Simulation summary

Within PBE, trigonal TiMo$_3$Fe$_8$ (space group P3m1) (-0.5% strain applied along the [0001] axis) is found to have a density of states within about 0.4 eV of the Fermi level of 1.383 states/eV per atom.
Within PBE, hexagonal ZrPt$_6$Si$_6$ (space group P6/mmm) (P = 10 GPa) is found to have a density of states within about 0.4 eV of the Fermi level of 0.449 states/eV per atom.
cubic HfSn$_3$Se$_8$ (space group Pm-3m) was studied in rSCAN, where its density of states within about 0.4 eV of the Fermi level equals 0.710 states/eV per atom.
Within PBE, orthorhombic Ba$_3$HfSn$_2$S$_9$ (space group Cmmm) (remark: doubtful) is found to have a density of states within about 0.4 eV of the Fermi level of 0.251 states/eV per atom.
trigonal TaSi$_3$C$_4$ (space group P3m1) was studied in PBE, where its density of states within about 0.4 eV of the Fermi level equals 0.150 states/eV per atom.
Within PBE+D3(BJ), orthorhombic CdSn$_5$O$_6$ (space group Pmm2) (remark: doubtful) is found to have a density of states within about 0.4 eV of the Fermi level of 0.128 states/eV per atom.
Within LAK, TaNbC2 (space group C2/m) (on the lattice of TaWC2) is found to have a density of states within about 0.4 eV of the Fermi level of 0.312 states/eV per atom.
cubic mercury chromium sulfide (space group Fd-3m) (-3% strain applied along the [110] axis) was studied in PBEsol, where its density of states within about 0.4 eV of the Fermi level equals 0.234 states/eV per atom, its spin polarisation near the Fermi level equals 84.79 %, its largest spin moment on one atom equals 2.862 μB, its energy relative to the unstrained cell equals 4.906 meV/atom and its uniaxial stress, positive in tension equals -2.638 GPa. Experiment gives unstrained HgCr2S4 (Fd-3m) an ordered moment of 2.71 μB (for Cr, 4.2 K).
Within LDA, trigonal SbGaSe$_2$Te (space group P3m1) is found to have a density of states within about 0.4 eV of the Fermi level of 0.293 states/eV per atom.
Within LDA, TiTaAl2 (space group Amm2) is found to have a density of states within about 0.4 eV of the Fermi level of 0.652 states/eV per atom.
Within LDA, CoWP (space group Pnma) (at 6 GPa) is found to have a density of states within about 0.4 eV of the Fermi level of 0.596 states/eV per atom.
cubic CoNi$_3$Si$_8$ (space group Pm-3m) was studied in LDA (remark: doubtful), where its density of states within about 0.4 eV of the Fermi level equals 0.172 states/eV per atom.